## Cl<sub>5</sub>CsHg<sub>2</sub> (space group C2/m)
HSE06 results
calculated band-gap energy: 3.57 eV